Computed values

[DFT-PBEsol] tetragonal ordered CdS0.25Se0.5Te0.25 in #115 (remark: without LO-TO splitting): highest optical phonon frequency at Γ = 250 cm-1
[PET-OMAD-S (machine-learned potential)] monoclinic ordered Y3Al0.5Ga0.5Se2 in #12, under biaxial strain of +0.5% in the (001) plane (remark: without LO-TO splitting): highest optical phonon frequency at Γ = 293 cm-1
[DFT-r2SCAN] rhombohedral CuZnSn2O6 in #146 (remark: doubtful: the run may have ended in a false, metastable or unconverged electronic or spin state): minimum optical phonon frequency ω_min at the Γ point (imaginary modes negative) = -1482 cm-1
[MACE-MPA-0 (machine-learned potential)] trigonal LiPd2Au9 in #164: formation energy from the elements = -0.2 eV/atom
[DFT-r2SCAN] KSrRhF6 in P312 (remark: without LO-TO splitting): highest optical phonon frequency at Γ = 529 cm-1
[DFT-HSE06] tetragonal AgCuCdSiTe4 in #82, under biaxial strain of -1% in the (110) plane (remark: without LO-TO splitting): highest optical phonon frequency at Γ = 364 cm-1
[AM05] cubic MgZnAl in #216: density of states within about 0.2 eV of the Fermi energy = 0.342 states/eV per atom, average electron speed at the Fermi level = 10.11 10⁵ m/s
[SevenNet-0 (machine-learned potential)] trigonal Nb2W3Cr4 in #164: bulk modulus B0 = 265 GPa